First-principles data

When arsenopyrite iron arsenic sulfide is calculated with r²SCAN, the shear modulus is 130.2 GPa and the elastic modulus (E) is 304 GPa.